First-principles data

| formula | space group | method | MLIP-predicted lowest ω_opt(Γ) (< 0 if imaginary) [cm^-1] | highest zone-centre mode wavenumber from an ML force field neglecting LO/TO splitting [cm^-1] | lowest cell-doubling zone-boundary phonon frequency (MLIP, imaginary modes shown as negative) [cm^-1] | frequency of the most unstable phonon mode with a machine-learned interatomic potential (negative, or 0 if all modes are stable) [cm^-1] | MLIP maximum phonon frequency [cm^-1] | average phonon frequency from a machine-learning interatomic potential [cm^-1] |
|---|---|---|---|---|---|---|---|---|
| SrZr2NbN5 | Pnma | PET-MAD, harmonic, on a structure that the potential relaxed and DFT didn't | 64 | 840 | 39 | 0 | 867 | 350 |
| Mg5P2Te2 | P-3m1 | PET-MAD, harmonic, on a structure that the potential relaxed and DFT didn't | 66 | 337 | 32 | 0 | 391 | 196 |
| NiZnAsBr | R-3m | PET-MAD, harmonic, on a structure that the potential relaxed and DFT didn't | 34 | 299 | 9 | 0 | 299 | 152 |
| GeTa2O7 | Pnma | PET-MAD, harmonic, on a structure that the potential relaxed and DFT didn't | 29 | 939 | 19 | 0 | 960 | 388 |
| Mg3O2Se | P4/mmm | PET-MAD, harmonic, on a structure that the potential relaxed and DFT didn't | 16 | 664 | 9 | 0 | 664 | 322 |
| TbTiVN4 | Pna21 | PET-OMat, harmonic, on a structure that the potential relaxed and DFT didn't | 73 | 837 | 45 | 0 | 857 | 391 |
| GeTeSe | P21/c | PET-MAD, harmonic, on a structure that the potential relaxed and DFT didn't | 37 | 279 | 13 | 0 | 288 | 140 |
| ordered Ba0.5Ca0.5SnSb2 | P21/m | PET-MAD, harmonic, on a structure that the potential relaxed and DFT didn't | 22 | 186 | 11 | 0 | 188 | 101 |